Computed values

When tetrakis(dimethylamido)molybdenum adsorbed on a full inhibitor layer of bis(dimethylamino)dimethylsilane (bound by SiMe2(NMe2)2 → SiC6H17N2* + ½ H2; 2.0 per nm²), less one molecule per cell, on Mo (110), bare (1.54 nm² of surface per supercell) is calculated with r2SCAN+rVV10 (remark: the inhibitors move aside, over an unknown barrier), the closest approach of the molecule's N to any surface Mo atom is 2.22 angstrom, the minimum distance between molybdenum atoms of the molecule and surface molybdenum atoms is 2.55 angstrom, the z(Mo, precursor) − z(top heavy atom, undisturbed layer) is -2.3 angstrom and the total Bader charge of the adsorbed molecule is -0.86 e.